Computed values

MnNi4Si2Ge4 [I-42m]
functional: HSE06
remark: doubtful: it includes the strain energy of another functional's geometry
energy of mixing from MnNi4Ge6 and MnNi4Si6 in the I-42m structure: -8.825 meV/atom